DFT results

amorphous Ga-Zn oxide (Ga:Zn = 1:2), O atom (bonded to 2 Ga and 1 Zn at 1.83 to 2.11 Å), defect-free, quenched sample 5; r²SCAN (remark: such values missed their lab check; a learned potential made the glass); quadrupole coupling C_Q of ¹⁷O 4.65 MHz; field-gradient asymmetry η 0.58
amorphous indium gallium oxide with an atomic In:Ga ratio of 1:5, O atom (bonded to 3 Ga at 1.84 to 2.08 Å) (the higher in coupling of 2 such), quenched structure 8, no defects; r²SCAN (remark: such values missed their lab check; a learned potential made the glass); quadrupole coupling C_Q of ¹⁷O 5.09 MHz; field-gradient asymmetry η 0.31